Crystal, Case, Functional, WBI of the Sn–O bond to the leaving group, IAO atomic charge at the Sn centre [e], net atomic charge of the leaving O from IAO population analysis [e], Bond order (Wiberg) of the nascent Sn–Cl bond
"first transition state in the aqueous cleavage of the Sn-O bond of Sn(OH)3-OIn(OH)2(H2O) (a cluster model of an oxide of In, Ga, Zn or Sn, such as IGZO or ITO) by HCl", "3 further explicit waters, etchant at 1 mol/L, its parts already together, a path on which the metal first binds the new group; at this point: Sn-Cl forms", ωB97M-V/SMD//B3LYP-D4, 0.41, 1.93, -0.87, 0.14